Computed values

compound & space group & case & theory & remark & result \\
\hline
ordered Al0.75Ga0.25N & Pm-3m & pressure: 3 GPa & DFT-PBEsol & - & lowest ω_opt(Γ) (< 0 if imaginary) 230.2 1/cm \\
ordered BaZr0.5Ti0.5O3 & P4mm & (110)-plane biaxial strain: -1% & DFT-PBEsol & - & lowest ω_opt(Γ) (< 0 if imaginary) 90.24 1/cm \\
Sn2C3Si3 & P3m1 & - & PET-OMAD-S (machine-learned potential) & - & lowest ω_opt(Γ) (< 0 if imaginary) -266.5 1/cm \\
ordered Ba0.5Ca0.5ZrO3 & Amm2 & - & SevenNet-0 (machine-learned potential) & - & lowest ω_opt(Γ) (< 0 if imaginary) -90.75 1/cm \\
Al2NP & P3m1 & -1.5% biaxial strain in the (10-10) plane & MACE-MPA-0 (machine-learned potential) & - & lowest ω_opt(Γ) (< 0 if imaginary) 160.4 1/cm \\
ordered Sn0.5Ge0.5O2 & P-421m & - & DFT-PBEsol & - & lowest ω_opt(Γ) (< 0 if imaginary) 117.7 1/cm \\
MgH2TeO5 & C2/c & - & DFT (r2SCAN) & - & lowest ω_opt(Γ) (< 0 if imaginary) 55.46 1/cm \\
CuCd5O6 & P31m & - & MACE-MPA-0 (machine-learned potential) & - & lowest ω_opt(Γ) (< 0 if imaginary) 52.03 1/cm \\
HfSe2 & P21/c & - & DFT-PBE & - & lowest ω_opt(Γ) (< 0 if imaginary) 47.64 1/cm \\
TaBiSr2O6 & P4/mmm & - & MACE-MPA-0 (machine-learned potential) & - & lowest ω_opt(Γ) (< 0 if imaginary) -214.7 1/cm \\
Ta4GeC3 & P-43m & uniaxial strain ∥ [001]: +0.5% & DFT (LDA) & - & lowest ω_opt(Γ) (< 0 if imaginary) 96.45 1/cm \\
WSSe & P-6m2 & (0001)-plane biaxial strain: -1.6% & PET-MAD-S 1.6+D3(BJ) (machine-learned potential) & - & lowest ω_opt(Γ) (< 0 if imaginary) 14.68 1/cm \\
A-type Lu2O3 & P-3m1 & (0001)-plane biaxial strain: -1.5% & PET-OMat-S (machine-learned potential) & - & lowest ω_opt(Γ) (< 0 if imaginary) 100.4 1/cm \\
Mg2AgPt & Fm-3m & at 8 GPa & DFT-PBEsol & - & lowest ω_opt(Γ) (< 0 if imaginary) 110.8 1/cm \\
CuNiAl & P3m1 & - & EAM (force field) & doubtful: it relaxed to a cell whose proportions differ from the given one's by over 8% & lowest ω_opt(Γ) (< 0 if imaginary) 83.71 1/cm \\
KAuO2 & P-3m1 & - & MACE-MPA-0 (machine-learned potential) & - & lowest ω_opt(Γ) (< 0 if imaginary) -250.5 1/cm \\
ScInN2 & R-3m & - & DFT (r2SCAN) & - & lowest ω_opt(Γ) (< 0 if imaginary) 137.5 1/cm; ε_∞ (isotropic average) 8.129; directionally averaged long-wavelength refractive index 2.851; linear birefringence (e-ray index minus o-ray index) -0.072 \\
AlB2-type VB2 & - & (0001)-plane biaxial strain: -3% & DFT (r2SCAN) & - & lowest ω_opt(Γ) (< 0 if imaginary) 501.7 1/cm \\
TiSiO4 & P2 & - & MACE-MPA-0+D3(BJ) (machine-learned potential) & - & lowest ω_opt(Γ) (< 0 if imaginary) -80.82 1/cm \\
chalcopyrite GaCuSe2 & I-42d & (001)-plane biaxial strain: +1.6% & PET-OMAD-S (machine-learned potential) & - & lowest ω_opt(Γ) (< 0 if imaginary) 59.86 1/cm \\
ordered InP0.5As0.25Sb0.25 & R3m & - & MACE-MPA-0 (machine-learned potential) & - & lowest ω_opt(Γ) (< 0 if imaginary) 31.46 1/cm \\
LiCu2 & P-3m1 & - & DFT-PBEsol & - & lowest ω_opt(Γ) (< 0 if imaginary) 87.66 1/cm \\
BaTi2SnO6 & Fm-3m & - & SevenNet-0 (machine-learned potential) & - & lowest ω_opt(Γ) (< 0 if imaginary) -225.8 1/cm \\
1T-HfS2 & P-3m1 & -0.5% biaxial strain in the (0001) plane & PBE+D3(BJ) & - & lowest ω_opt(Γ) (< 0 if imaginary) 157.5 1/cm \\